DFT results

Crystal	Case	Theory	Remark	Relative enthalpy at 298 K (vs. separated reactants) [kJ mol⁻¹]
pre-reaction complex of the gas-phase ligand exchange BBr(CH3)2 + Al(CH3)3 → B(CH3)3 + Al(CH3)2Br	S = 0	r2SCAN-D4//ωB97X-D3(BJ)	not checked against measurements	-30.6
initial complex formed between MoO2Br2 and CH3SH in the gas phase before protolytic cleavage to MoO2(CH3S)Br and HBr	S = 0	ωB97M-V//ωB97X-D3(BJ)	not checked against measurements	-29.6
product complex of the gas-phase ligand exchange MoO2(acac)2 + SiH2Cl2 → MoO2(acac)Cl + SiH2ClOC(CH3)(CHC(CH3)(O))	singlet; acac: acetylacetonate	r2SCAN-D4//ωB97X-D3(BJ)	not checked against measurements	-25.6
reactant complex of the gas-phase reaction Hf(N(CH3)2)4 + C6H5OH → Hf(OC6H5)(N(CH3)2)3 + HN(CH3)2	singlet; second reactant: a molecular model of a phenolic hydroxyl; surface modeled: an oxidised carbon mask, or a resist	PBE0-D3(BJ)//ωB97X-D3(BJ)	not checked against measurements	-44.4
product complex of the gas-phase abstraction Ru(MeCp)2 + O → Ru(cyclo[C(CH2)CHCHCHCH])(MeCp) + OH	triplet multiplicity	PW6B95-D3(BJ)//ωB97X-D3(BJ)	not checked against measurements	-106.6
initial complex formed between Zr(OH)2Cl2 and H2O in the gas phase before protolytic cleavage to Zr(OH)3Cl and HCl	S = 0	PW6B95-D3(BJ)//ωB97X-D3(BJ)	not checked against measurements	-56.1
the product complex of the gas-phase ligand exchange MoH3Cl2 + SiH4 → MoH4Cl + SiH3Cl	doublet	PBE0-D3(BJ)//ωB97X-D3(BJ)	not checked against measurements	-19.4
intermediate of the gas-phase silylation Hf(N(CH3)2)4 + SiH2Cl2 → Hf(N(CH3)2)3(SiHCl2) + HN(CH3)2	singlet spin state, no reacting bonds other than Hf–N (old) and H–N (new)	ωB97M-V//ωB97X-D3(BJ)	not checked against measurements	-10.7
an intermediate of the gas-phase ligand exchange NiCp(NO) + Al(CH3)3 → Ni(CH3)(NO) + Al(CH3)2Cp	singlet, with both the old and the new bonds	PW6B95-D3(BJ)//ωB97X-D3(BJ)	not checked against measurements; spin-contaminated	3.3
pre-reaction complex of the gas-phase ligand exchange Co(CH2CHCH2)(CO)3 + Al(CH3)3 → Co(CH3)(CO)3 + Al(CH2CHCH2)(CH3)2	S = 0	PW6B95-D3(BJ)//ωB97X-D3(BJ)	not checked against measurements	-34.6
product complex of the gas-phase silylation Mo(CH2CHCH2)Cp(CO)2 + SiH2Cl2 → Mo(SiHCl2)Cp(CO)2 + CH3CHCH2	S = 0	r2SCAN-D4//ωB97X-D3(BJ)	not checked against measurements	-66.2
reactant complex of the gas-phase ligand exchange Sc(MeCp)3 + Al(CH3)3 → Sc(MeCp)2(CH3) + Al(MeCp)(CH3)2	S = 0	ωB97M-V//ωB97X-D3(BJ)	not checked against measurements	-57.6
initial complex formed between Al(C2H5)2(CH3O) and CH3OH in the gas phase before protolytic cleavage to Al(C2H5)(CH3O)2 and C2H6	S = 0	ωB97M-V//ωB97X-D3(BJ)	not checked against measurements	-83.7
product complex of the gas-phase ligand exchange BH(CH3)2 + BH3 → BH2CH3 + BH2CH3	S = 0	PBE0-D3(BJ)//ωB97X-D3(BJ)	not checked against measurements	-155.1
reactant complex of the gas-phase ligand exchange Mo((CH3)3CN)2(N(CH3)2)2 + BH3 → MoH((CH3)3CN)2(N(CH3)2) + BH2N(CH3)2	S = 0	PBE0-D3(BJ)//ωB97X-D3(BJ)	not checked against measurements	-181.1
reactant complex of the gas-phase protolysis Si(CH3)2(N(CH3)2)(OH) + H2O → Si(CH3)(N(CH3)2)(OH)2 + CH4	S = 0	r2SCAN-D4//ωB97X-D3(BJ)	not checked against measurements	-35.4
pre-reaction complex of the gas-phase ligand exchange MoBr4 + BCl3 → MoBr3Cl + BBrCl2	triplet multiplicity	ωB97M-V//ωB97X-D3(BJ)	not checked against measurements	-11.3
product complex of the gas-phase protolysis Cu(P(CH3)3)(acac) + HCl → Cu(P(CH3)3)Cl + Hacac	singlet; Hacac: acetylacetone (enol), acac: acetylacetonate	PBE0-D3(BJ)//ωB97X-D3(BJ)	not checked against measurements	-94.7
the reactant complex of the gas-phase oxidative addition Ru(Me-amd)2(CO) + N2H4 → Ru(Me-amd)2(NH2)2(CO)	singlet; Me-amd: N,N'-dimethylacetamidinate	r2SCAN-D4//ωB97X-D3(BJ)	not checked against measurements	-116.4
product complex of the gas-phase ligand exchange Mo(CH2CHCH2)Cp(CO)2 + GeH4 → MoHCp(CO)2 + GeH3CH2CHCH2	S = 0	PW6B95-D3(BJ)//ωB97X-D3(BJ)	not checked against measurements	26.5
reactant complex of the gas-phase protolysis MoCp2Cl2 + CH3OH → Mo(CH3O)Cp2Cl + HCl	S = 0	PBE0-D3(BJ)//ωB97X-D3(BJ)	not checked against measurements	-40.5
encounter complex of Ni(acac)2 and (CH3)3CNH2 prior to gas-phase protonolysis of an acac ligand, forming Ni((CH3)3CNH)(acac) + Hacac	triplet; Hacac: acetylacetone (enol), acac: acetylacetonate	PBE0-D3(BJ)//ωB97X-D3(BJ) (ωB97X-V for some structures)	not checked against measurements; a ground state's spin is unsure	-87.9
product-side complex on the gas-phase ligand-exchange pathway from Pt(CH3)Cl(CO)2 + Al(CH3)3 to Pt(CH3)2(CO)2 + Al(CH3)2Cl	S = 0	PW6B95-D3(BJ)//ωB97X-D3(BJ)	not checked against measurements	-122.6
an intermediate of the gas-phase insertion MoO2Br2 + SiHCl → MoO2(SiHBrCl)Br	singlet, with both the old and the new bonds	r2SCAN-D4//ωB97X-D3(BJ)	not checked against measurements	-153.3
reactant complex of the gas-phase ligand exchange GaF3 + Si(CH3)3(N(CH3)2) → Ga(N(CH3)2)F2 + SiF(CH3)3	S = 0	PW6B95-D3(BJ)//ωB97X-D3(BJ)	not checked against measurements	-177.3
the reactant complex of the gas-phase protolysis Al(CH3)Cl2 + HCl → AlCl3 + CH4	singlet	PBE0-D3(BJ)//ωB97X-D3(BJ)	not checked against measurements	-31.4
pre-reactive complex in the gas-phase insertion reaction of Nb(CH3)3Cl2 with SiCl2 to give Nb(SiCl3)(CH3)3Cl	S = 0	ωB97M-V//ωB97X-D3(BJ)	not checked against measurements	-29.3
the reactant complex of the gas-phase oxidative addition Ru(CO)4 + HF → RuHF(CO)4	singlet	ωB97M-V//ωB97X-D3(BJ)	not checked against measurements	-26.9
the reactant complex of the gas-phase protolysis Ta(OH)Br4 + H2O → Ta(OH)2Br3 + HBr	singlet	PW6B95-D3(BJ)//ωB97X-D3(BJ)	not checked against measurements	-73.0
pre-reaction complex of the gas-phase ligand exchange TiHF3 + AlH3 → TiH2F2 + AlH2F	S = 0	PW6B95-D3(BJ)//ωB97X-D3(BJ)	not checked against measurements	-96.6
the product complex of the gas-phase protolysis NbHF4 + H2 → NbH2F3 + HF	singlet	PBE0-D3(BJ)//ωB97X-D3(BJ)	not checked against measurements	128.5
initial complex formed between Hf(CH3O)2Cl2 and CH3OH in the gas phase before protolytic cleavage to Hf(CH3O)3Cl and HCl	S = 0	r2SCAN-D4//ωB97X-D3(BJ)	not checked against measurements	-70.1